DFT results

* gas-phase dissociative electron attachment e⁻ + ZrCp(NMe2)2 → ZrCp(NMe2) + NMe2⁻: r2SCAN-D4//ωB97X-D3(BJ) (remark: not checked against measurements) thermochemical onset at 0 K 3.20 eV
* neutral B atom interacting with a neutral Tc atom in vacuum, lowest electronic state found, spin-unrestricted: scalar-relativistic Hartree-Fock (remark: unlike r2SCAN's) net number of unpaired electrons at 0.8 Å 2, net number of unpaired electrons at 1 Å 4
* SiGe (F-43m) with Bi replacing 3.12% of the Ge atoms (7.3×10²⁰ cm⁻³), ordered alloy, periodic array of neutral dopants, at the undoped r2SCAN lattice, no spin-orbit coupling: LAK on r2SCAN geometries (remark: the same calculation in HSE06 missed its lab check) calculated E_g(charged) − E_g(neutral) for the undoped host with as many extra electrons in jellium -0.003 eV, optical effective mass m*_opt of the dopant-free host with as many extra electrons and a uniform neutralizing background 0.376 m₀, bare free-carrier plasmon energy of the impurity-free host with the same number of added electrons in jellium 1.64 eV
* β-silicon nitride, vacancy-Si pair (VN–SiN), charge +2, on the N site with 3 Si at 1.73 to 1.74 Å and the N site with 3 Si at 1.73 Å: DFT-r2SCAN (remark: leaves out electrons in basins with no nucleus) QTAIM charge of a single Si atom 3.7 Å away from the defect centre 3.05 e, QTAIM charge of a single N atom 3.8 Å away from the defect centre -2.31 e, QTAIM charge of a single N atom 4.1 Å away from the defect centre -2.31 e, QTAIM charge of a single N atom 5.6 Å away from the defect centre -2.34 e
* O vacancy near the amorphous Al2O3/amorphous SiO2 interface, 4.4 Å into the amorphous Al2O3 from interface 1, at a site bonded to 3 Al: DFT-HSE06 (remark: one site in one model; includes a wider rearrangement of the stack; not converged with the cell's size; a lower structure may be missing; this method missed its lab check) effective correlation energy U_eff at charge state +1 -0.31 eV
* gas-phase ion-pair formation e⁻ + Hf(OMe)4(NCMe) → Hf(OMe)3(NCMe)⁺ + OCH3⁻ + e⁻, NCMe: acetonitrile: B2GP-PLYP-D3(BJ)//ωB97X-D3(BJ) (remark: not checked against measurements) thermochemical onset at 0 K 7.36 eV
* Rh2Si (Pnma), (010) facet, axes: 5.5 × 3.9 × 7.4 Å: rev-vdW-DF2 (remark: not checked against measurements) vacuum work function 5.07 eV
* Ge(100)-(2×1) with coadsorbed SH and H (one pair per dimer, all SH along one edge of the dimer row), band of the Ge-H stretch of GeH bonded to three Ge (4 modes per cell), 1.3 nm² cell: rev-vdW-DF2 mean bond distance of the stretching bonds 1.554 Å
* α-cristobalite SiO2(101) surface with 4.9 single silanol groups per nm², C atom (in a molecule with no bond to the surface; bonded to N and 2 C; C-N 1.36 Å, C-C 1.40 to 1.41 Å) of intact adsorbed benzotriazole, coverage 0.61 per nm²: r2SCAN+rVV10 vertical position with respect to the top non-H surface atom prior to adsorption 1.9 Å
* Hf0.5Zr0.5O2 (polar orthorhombic Pca2₁) doped with Al on 12.5% of the cation sublattice and charge-balanced by vacancies on 3.12% of O sites, (111) film at 0% biaxial strain, one quasi-random Hf14Zr14Al4O62 cell: DFT-PBEsol (remark: not checked against measurements; a more distorted form of the stress-free polar phase is lower; linear only in small fields) one third of the trace of the static dielectric tensor at fixed strain 30.8, κ along the surface normal of the film (static, fixed strain) 27.4, static dielectric constant along the long a axis at fixed strain 22.1, clamped static relative permittivity along b 29.2, polar-axis (c) static dielectric constant, strain-clamped 41.2
* amorphous InGaZnO4, Zn atom (neighbours O at 1.92, 1.95 and 2.02 Å; nearest metal In at 2.84 Å; 1.87 Å from the defect) at an O vacancy (charge +1; the missing O was bonded to 3 In and 1 Zn; nearest metals In at 1.8 Å, Zn at 1.9 Å, In at 2.5 Å, In at 2.6 Å and Ga at 3.5 Å): LAK on r2SCAN geometries (remark: a learned potential made the glass; this form is never the stable one in HSE06) atomic s spin population ρ_s in the PAW sphere 0.024 electrons, α minus β p-electron population in the atom's PAW sphere 0.038 electrons, atomic d spin population ρ_d within the PAW radius 0.023 electrons
* H-terminated Si(001)-(2×1) under −3.0% biaxial strain, reaction Si2H6(g) + H* → SiH3* + SiH4(g) (exchange with a surface group; the molecule's Si atom gives one of its own H atoms to the leaving group, and takes the surface's) at a surface Si atom, 2.22 nm² cell: rev-vdW-DF2//r2SCAN+rVV10 (remark: not checked against measurements) pre-reaction adsorption energy, negative when bound -0.30 eV, energy of reaction between isolated reactants and isolated products -0.31 eV, reaction energy from separated reactants to adsorbed products, before desorption -0.46 eV, energy needed to release the adsorbed product into the gas phase 0.16 eV
* monoclinic (P21/c) HfO2 with Gd on 3.12% of the cation sites and Nb on 3.12% of the cation sites, stress-free, one quasi-random Hf30GdNbO64 cell: r2SCAN+rVV10 effective number of nearest neighbors of Gd 6.8, mean Gd bond length 2.273 Å, effective number of nearest neighbors of Hf 6.7, mean Hf bond length 2.127 Å, effective number of nearest neighbors of Nb 6.4, mean Nb bond length 2.043 Å
* bare Cu(111), reaction AlEt3 → AlEt2* + Et* (AlEt3 = triethylaluminium), 0.88 nm² cell: RPBE//r2SCAN+rVV10 (remark: not checked against measurements) ΔE, separated reactants → adsorbed products 0.66 eV
* m-zirconia, Ca interstitial (Ca_i), in the lowest form on its migration path: DFT-HSE06 (remark: a rival form or path lies close; not checked against measurements) relaxation volume for q = +2, E_F at the VBM 15.4 Å3, relaxation volume for q = +2, E_F at the CBM 14.2 Å3
* amorphous In-Ga-Zn-O (In:Ga:Zn = 3:1:2), In atom (with a share of the trapped electrons; neighbours O at 2.10, 2.19, 2.20 and 2.37 Å; nearest metal In at 2.96 Å; 2.75 Å from the defect) at interstitial H (charge -1; as a hydroxyl; nearest metals In at 2.7 Å, In at 2.8 Å, In at 2.8 Å, Ga at 2.9 Å and Zn at 3.3 Å): LAK ΔSCF on r2SCAN geometries (remark: not checked against measurements; a learned potential made the glass; it may ionize in a larger cell; metals trap two of the electrons, and in HSE06 such forms are almost never as stable as charge +1; without the cell's charged background, about 0.2 eV higher per unit of positive charge) In 3d BE shift vs. mean In BE of the defect-free film -0.57 eV
* the gas-phase dissociative electron attachment e⁻ + CoHCl2 → CoHCl + Cl⁻: r2SCAN-D4//ωB97X-D3(BJ) (remark: not checked against measurements) thermochemical onset at 0 K -0.29 eV
* WF6(ads) on Si0.5Ge0.5(100)-(2×1)-Cl, with two Cl per dimer, one on each atom, coverage 0.82 per nm², intact: r2SCAN+rVV10 (remark: one random arrangement of the alloy) net QTAIM charge of the adsorbate -0.05 e, vacuum energy level shift on adsorption -0.02 eV
* reaction Hdmpd* → dmpd* + H* on Ru(0001), Hdmpd: 2,4-dimethyl-1,3-pentadiene, dmpd: 2,4-dimethylpentadienyl: harmonic transition-state theory on RPBE//rev-vdW-DF2 base-10 logarithm of the forward reaction rate constant in s⁻¹ at 200 °C 8.4, base-10 logarithm of the forward reaction rate constant in s⁻¹ at 300 °C 9.2, base-10 logarithm of the forward reaction rate constant in s⁻¹ at 400 °C 9.8, common logarithm of the rate constant of the back reaction in s⁻¹ per site, at 300 °C and unit coverages 4.9, log₁₀ of the surface reaction probability per collision from the gas phase at 300 °C -6.4
* Co (cobalt) (P6_3/mmc), freestanding [2-1-10]-oriented nanowire, 0.98 nm in diameter,, 18 atoms per repeat: r2SCAN on rescaled PBEsol geometries (remark: a lower magnetic state may have been missed) largest atomic moment, m_max 1.97 μ_B, minimum atomic magnetic moment m_min (negative when opposite to the largest moment) 1.74 μ_B, sum of local magnetic moments per 18-atom cell 33.73 μ_B
* the gas-phase dissociation Si(OMe)3(O2CH)⁺ → Si(OMe)3⁺ + O2CH: ωB97M-V//ωB97X-D3(BJ) (remark: not checked against measurements) dissociation energy (T = 0 K) 1.92 eV
* reaction Ni2Si(s) + SiH4(g) → 2 NiSi(s) + 2 H2(g): rev-vdW-DF2 (remark: not checked against measurements) reaction energy without zero-point or thermal corrections -0.60 eV, ΔG_rxn (200 °C, each gas at 1 bar) -1.09 eV, ΔG_rxn (300 °C, each gas at 1 bar) -1.18 eV, ΔG_rxn (400 °C, each gas at 1 bar) -1.27 eV
* SiBr2I2(ads) → SiBrI2(ads) + Br(ads) on Si-terminated Mo3Si(110): harmonic transition-state theory on rev-vdW-DF2 (remark: this method missed its lab check on barriers; no saddle, and the path may rise further) base-10 logarithm of the forward reaction rate constant in s⁻¹ at 200 °C 10.2, base-10 logarithm of the forward reaction rate constant in s⁻¹ at 300 °C 10.7, base-10 logarithm of the forward reaction rate constant in s⁻¹ at 400 °C 11.0, common logarithm of the rate constant of the back reaction in s⁻¹ per site, at 300 °C and unit coverages 6.2, log₁₀ of the surface reaction probability per collision from the gas phase at 300 °C 0.0
* 4H-silicon carbide (P6_3mc), carbon divacancy (VC–VC), on the quasi-cubic site of C and the quasi-cubic site of C, net spin 1 μB at charge -1 and 0 μB at charge -2: HISS (remark: such barriers missed their lab check, and real ones can be far lower) classical activation energy for electron capture at charge -1, from the CC diagram 0.00 eV, Marcus activation energy for electron capture by the defect in charge state -1 0.00 eV